According to PET-OMat-S (machine-learned potential), Pt3AuPd2Cu6 in I4mm (+1.5% biaxial strain in the (100) plane) has a total energy per atom referenced to zero strain of 3.405 meV/atom and an average in-plane normal stress (+ tensile, − compressive) of 2.490 GPa. According to PBEsol, Fe2PtPd4Ni5 in Pm (+0.75% (001) biaxial strain) has a magnetization M of 0.90 μB per atom.